DFT results

ScAuAl (space group P-62c), (30-34) surface | r2SCAN | work function 3.83 eV
BeB2(010) surface (space group Cmcm) | r2SCAN+rVV10 | work function 3.92 eV
LiSn3 (space group I4/mmm), (105) surface | r2SCAN+rVV10 | work function 3.97 eV
orthorhombic OsB2(100) surface | r2SCAN+rVV10 | work function 5.30 eV
Sn2RhCa(021) surface (space group Cmcm) | r2SCAN+rVV10 | work function 3.56 eV